Computed values

crystal, space group, case, functional, formation enthalpy [eV]
W2SSe3, P3m1, "neutral S-on-W antisite (next to 6 Se), 24-atom cell, from the pure elements", optB88-vdW, 4.37